Calculated properties

1. amorphous InGaZnO4, Zn atom (bonded to 5 O; to 4 O without the defect; 2.60 Å from the defect) at an O vacancy holding one H (charge +1; as H on metal; the missing O was bonded to 1 In, 1 Ga and 2 Zn; nearest metals Ga at 1.9 Å, In at 2.3 Å, Zn at 2.6 Å, Zn at 3.1 Å and In at 3.6 Å): r2SCAN (remark: not checked against measurements; a learned potential made the glass; includes a lasting rearrangement of the glass; without the cell's charged background, about 0.2 eV higher per unit of positive charge; with the core hole its sign may differ) Zn 1s binding energy shift without final-state effects, relative to the Zn average in the defect-free film -0.04 eV, ΔE<sub>B</sub>(Zn 1s, initial state) with respect to the same site in the defect-free cell -0.28 eV